Simulation summary

1. In$_2$AlP$_2$As in No. 156: PBEsol lowest optical phonon at the zone centre (negative if imaginary) 44.29 cm⁻¹
2. PdNiSi$_2$ in No. 11: PET-OMat-S (machine-learned potential) lowest optical phonon at the zone centre (negative if imaginary) 115.9 cm⁻¹
3. In5Sb4Bi in I-4m2: PBE lowest optical phonon at the zone centre (negative if imaginary) 26.06 cm⁻¹
4. CsCuI$_3$ in No. 194: MACE-MPA-0 (machine-learned potential) lowest optical phonon at the zone centre (negative if imaginary) -32.93 cm⁻¹